| formula | system | theory | shortest distance from the molecule's H to the surface's Cu [Å] | net Bader charge of the adsorbed molecule [e] |
|---|---|---|---|---|
| bare Cu(111) | H2 adsorbed on a full inhibitor layer of isopropanol (bound by iPrOH → C3H7O* + ½ H2; 3.4 per nm²), 1.48 nm² cell | r2SCAN+rVV10 | 2.95 | -0.02 |